First-principles data

* a-Al2O3 on a-InGaZnO4, O atom (bonded to 2 Ga at 1.82 Å and 1 Zn at 1.92 Å; 3.0 Å from the defect's centre; 2.5 Å into the amorphous InGaZnO4 from the interface) at an O vacancy with added S (charge 0; 2.6 Å into the amorphous InGaZnO4 from the interface) in a stack: PBEsol ΔSCF on HSE06 geometries (remark: atoms' shifts narrowly missed their lab check; one small model of the interface) O 1s core-level shift with respect to the mean binding energy in the interior of a-InGaZnO4 without the defect 0.37 eV, initial-state part of ΔE_B(O 1s) w.r.t. the mean E_B of interior sites in amorphous InGaZnO4 with the defect absent -0.13 eV, final-state term in ΔE_B(O 1s), taking the interior mean of the defect-free amorphous InGaZnO4 as zero 0.50 eV
* Si(100)-(2×1):Br with one Br per dimer Si atom, one impact of a neutral 25 eV Xe atom, impinging along the normal, aimed 0.1 Å from the highest Si, with the line 0.77 Å from an Br atom 2.1 Å over the top and 0.10 Å from an Si atom in the top level, surface at 0 K, at maximum projectile force: PBEsol on r²SCAN geometries (remark: not checked against measurements; one trajectory, not a mean) relative potential energy (reference: substrate at rest, projectile far from the surface) 9.04 eV
* W2C (P-31m), vacancy-assisted Fe migration, W-substitutional, in a pair with V_W, rich limits at Δμ_i = 0 or zero vacancy formation energy, whichever is reached first, without other compounds: DFT-r2SCAN (remark: this method missed its lab check; diffusion in real samples may be far faster) activation energy for diffusion including vacancy formation in the tungsten-rich limit 3.92 eV, activation energy for diffusion including vacancy formation in the carbon-rich limit 3.88 eV
* CH3CH(CH3)OH(ads) → CH3C(CH3)OH(ads) + H(ads) on Mo(110) at a (CH3)3CN precoverage of 2.9 nm⁻², surface cell area 1.75 nm²: RPBE//rev-vdW-DF2 (remark: the clean surface's cell may differ in width) difference in gas-referenced transition-state energy between the covered and clean surfaces (covered − clean) 1.79 eV